First-principles data

According to MEAM (force field), cubic Ti6NiAl in Pm-3 (+1% biaxial strain in the (001) plane) has an energy relative to the unstrained cell of 2.911 meV/atom and a mean in-plane stress, positive in tension of 2.820 GPa.